Simulation summary

Calculations on Hf4In2AlN2 (P63/mmc) with r2SCAN+rVV10 yield a mass density of 10.92 g cm⁻³, a decomposition energy ΔEd (compound minus competing phases) of 102 meV/atom, an E_coh per atom of 6.05 eV/atom and an electronic density of states at the Fermi level N(EF) of 0.35 per eV per atom.

With r2SCAN+rVV10, we obtain for AgSr2Li2AsTe2 (P6_3/mmc) a mass density of 4.87 g cm⁻³, a decomposition energy ΔEd (compound minus competing phases) of 8 meV/atom and an E_coh per atom of 3.59 eV/atom.

With DFT (r2SCAN), we obtain for Ti3CN (P3_112) a mass density of 4.83 g cm⁻³, a decomposition energy ΔEd (compound minus competing phases) of -6 meV/atom, an E_coh per atom of 6.61 eV/atom and an electronic density of states at the Fermi level N(EF) of 0.36 per eV per atom.

Calculations on pyrite-type PtBi2 (Pa-3) (no spin) with r2SCAN+rVV10 yield a mass density of 13.29 g cm⁻³, an E_coh per atom of 3.97 eV/atom and an electronic density of states at the Fermi level N(EF) of 0.27 per eV per atom. In experiments on PtBi2 (pyrite, Pa-3), the density is 13.526 g/cm³ (298 K).

With DFT (r2SCAN), we obtain for Lu2Mg3O6 (R3m) a mass density of 5.95 g cm⁻³, a decomposition energy ΔEd (compound minus competing phases) of 179 meV/atom and an E_coh per atom of 6.00 eV/atom.

With r2SCAN+rVV10, we obtain for VCuCs2Te4 (Fddd) a mass density of 4.96 g cm⁻³, a decomposition energy ΔEd (compound minus competing phases) of 9 meV/atom and an E_coh per atom of 3.34 eV/atom.

Calculations on Be8BCl3F16 (Pmm2) with DFT (r2SCAN) yield a mass density of 1.54 g cm⁻³, a decomposition energy ΔEd (compound minus competing phases) of 21 meV/atom and an E_coh per atom of 5.09 eV/atom.

With DFT (r2SCAN), we obtain for MoVLiO6 (Cm) a mass density of 3.96 g cm⁻³, a decomposition energy ΔEd (compound minus competing phases) of 11 meV/atom and an E_coh per atom of 5.53 eV/atom.

With DFT (r2SCAN), we obtain for α-magnesium sesquicarbide a mass density of 2.24 g cm⁻³, a decomposition energy ΔEd (compound minus competing phases) of 59 meV/atom and an E_coh per atom of 5.19 eV/atom. Measurements on it find a density of 2.204 g/cm³ (X-ray).

With DFT (r2SCAN), we obtain for ScSeS (P2_1/c) a mass density of 4.53 g cm⁻³, a decomposition energy ΔEd (compound minus competing phases) of 221 meV/atom and an E_coh per atom of 4.72 eV/atom.

With DFT (r2SCAN), we obtain for Ta2B (ditantalum boride) (I4/mcm) a mass density of 15.20 g cm⁻³, a decomposition energy ΔEd (compound minus competing phases) of 33 meV/atom, an E_coh per atom of 7.95 eV/atom and an electronic density of states at the Fermi level N(EF) of 0.44 per eV per atom. Experimentally, it has a density of 15.24 g/cm³ (X-ray density).

With DFT (r2SCAN), we obtain for 6H-perovskite Ru2ZnBa3O9 a mass density of 6.67 g cm⁻³, a decomposition energy ΔEd (compound minus competing phases) of -68 meV/atom and an E_coh per atom of 5.18 eV/atom.

With DFT (r2SCAN), we obtain for Ga4Sc2O9 (P6_3/mcm) a mass density of 5.29 g cm⁻³, a decomposition energy ΔEd (compound minus competing phases) of 51 meV/atom and an E_coh per atom of 5.63 eV/atom.

Calculations on MgTe2 (magnesium ditelluride) (Pbca) with r2SCAN+rVV10 yield a mass density of 5.22 g cm⁻³, a decomposition energy ΔEd (compound minus competing phases) of 24 meV/atom and an E_coh per atom of 2.95 eV/atom.

With DFT (r2SCAN), we obtain for Ir8Ag3Sr9O36 (R3) a mass density of 6.39 g cm⁻³ and an E_coh per atom of 4.78 eV/atom.

With r2SCAN+rVV10, we obtain for Pd2Co4CuTe12 (Cm) a mass density of 8.01 g cm⁻³, a decomposition energy ΔEd (compound minus competing phases) of 34 meV/atom, an E_coh per atom of 3.52 eV/atom and an electronic density of states at the Fermi level N(EF) of 0.46 per eV per atom.

With DFT (PBEsol), we obtain for WTi3Sc4N8 (R-3m) a mass density of 6.35 g cm⁻³, a decomposition energy ΔEd (compound minus competing phases) of 6 meV/atom and an electronic density of states at the Fermi level N(EF) of 0.33 per eV per atom.

With DFT (r2SCAN), we obtain for Ba2In2O5 (Pbam) a mass density of 6.59 g cm⁻³, a decomposition energy ΔEd (compound minus competing phases) of 17 meV/atom and an E_coh per atom of 4.87 eV/atom.

With DFT (r2SCAN), we obtain for ThP2O7 (thorium pyrophosphate) (P2_1) a mass density of 3.76 g cm⁻³, a decomposition energy ΔEd (compound minus competing phases) of 25 meV/atom and an E_coh per atom of 6.22 eV/atom. Experimentally, ThP2O7 (α, cubic, Pa-3) has a density of 4.06 g/cm³ (powder).

With DFT (r2SCAN), we obtain for SnCo4Mn (F-43m) a mass density of 8.61 g cm⁻³, an E_coh per atom of 4.21 eV/atom and an electronic density of states at the Fermi level N(EF) of 1.042 per eV per atom.

Calculations on AlGa11O18 (P3) with DFT (r2SCAN) yield a mass density of 6.27 g cm⁻³, a decomposition energy ΔEd (compound minus competing phases) of 19 meV/atom and an E_coh per atom of 5.03 eV/atom.

Calculations on monoclinic lanthanum disulfide with r2SCAN+rVV10 yield a mass density of 4.88 g cm⁻³, a decomposition energy ΔEd (compound minus competing phases) of -12 meV/atom and an E_coh per atom of 5.64 eV/atom. Measurements on LaS2 (cubic) find a density of 4.9 g/cm³ (theoretical density). Measurements on LaS2 (phase not stated) find a cohesive energy of 377.81 kcal/mol.

With r2SCAN+rVV10, we obtain for V2MnTl3KTeO12 (P1) a mass density of 5.96 g cm⁻³, a decomposition energy ΔEd (compound minus competing phases) of 25 meV/atom and an E_coh per atom of 4.75 eV/atom.

With DFT (r2SCAN), we obtain for Zn8MgCu15BiGe7S32 (P-4) a mass density of 4.42 g cm⁻³, a decomposition energy ΔEd (compound minus competing phases) of 29 meV/atom and an E_coh per atom of 3.63 eV/atom.

Calculations on AsSeCl (P2_1/c) with r2SCAN+rVV10 yield a mass density of 3.72 g cm⁻³, a decomposition energy ΔEd (compound minus competing phases) of 39 meV/atom and an E_coh per atom of 2.80 eV/atom.

Calculations on RhNb (P4/mmm) with DFT (r2SCAN) yield a mass density of 10.40 g cm⁻³, a decomposition energy ΔEd (compound minus competing phases) of 0 meV/atom, an E_coh per atom of 6.39 eV/atom and an electronic density of states at the Fermi level N(EF) of 0.79 per eV per atom.

Calculations on Li2SrAl2O2N2 (P42/m) with DFT (r2SCAN) yield a mass density of 3.57 g cm⁻³, a decomposition energy ΔEd (compound minus competing phases) of 10 meV/atom and an E_coh per atom of 5.08 eV/atom.

With r2SCAN+rVV10, we obtain for In4HfCs4SiP8 (I222) a mass density of 4.54 g cm⁻³, a decomposition energy ΔEd (compound minus competing phases) of 34 meV/atom and an E_coh per atom of 3.56 eV/atom.

With r2SCAN+rVV10, we obtain for BeBa2S2F2 (Ibam) a mass density of 4.44 g cm⁻³, a decomposition energy ΔEd (compound minus competing phases) of 80 meV/atom and an E_coh per atom of 5.18 eV/atom.

With r2SCAN+rVV10, we obtain for Er3TbBr6 (P2/m) a mass density of 6.56 g cm⁻³ and a decomposition energy ΔEd (compound minus competing phases) of -1 meV/atom.

With DFT (r2SCAN), we obtain for Na3Ga3WO14As2 (P321) a mass density of 4.70 g cm⁻³, a decomposition energy ΔEd (compound minus competing phases) of 19 meV/atom and an E_coh per atom of 4.79 eV/atom.

Calculations on Co15Nb16Ge16 (Pmm2) with DFT (r2SCAN) yield a mass density of 8.12 g cm⁻³, a decomposition energy ΔEd (compound minus competing phases) of 37 meV/atom, an E_coh per atom of 5.47 eV/atom and an electronic density of states at the Fermi level N(EF) of 0.16 per eV per atom.